Computed values

formula	space group	system	functional	density of states within about 0.2 eV of the Fermi level [states/eV per atom]	energy relative to the unstrained cell [meV/atom]	uniaxial stress, positive in tension [GPa]
Nb2GaC MAX phase	P63/mmc	+0.5% uniaxial strain along [0001]	HISS+SOC	0.326	0.213	1.188